## hexagonal InScO3 (space group #194), +0.5% biaxial strain in the (0001) plane
PBEsol results
strain normal to the (0001) plane: -0.374 %